First-principles data

Formula, Symmetry, System, Theory, Remark, Result
orthorhombic BiVO4, -, vacancy on the Bi sublattice (v_Bi), r2SCAN with HSE06 band edges, further charges may be stable, ε(3+/2+) − E_v 0.51 eV; E_c − ε(3+/2+) 3.23 eV; ε(2+/1+) − E_v 0.84 eV; E_c − ε(2+/1+) 2.89 eV; ε(1+/3-) − E_v 0.99 eV; E_c − ε(1+/3-) 2.74 eV
Pb0.5In0.5Te, "Fm-3m, No. 225", substitutionally disordered alloy, r2SCAN+rVV10, -, average Pb–Te nearest-neighbor distance 3.21 Å; average In–Te nearest-neighbor distance 3.13 Å
BaPdPtSn2, "P4/nmm, No. 129", "(100) surface, BaPdPtSn2 termination above BaPdPtSn2", DFT-r2SCAN, -, directionally averaged tensile surface stress 1.6 N/m
Ag2CdSnTe4, "I-42m, No. 121", "(001) surface, a half-occupied layer of Ag termination above 2 Te, from the bulk band edges", DFT-HSE06, -, valence band maximum below the vacuum level 5.09 eV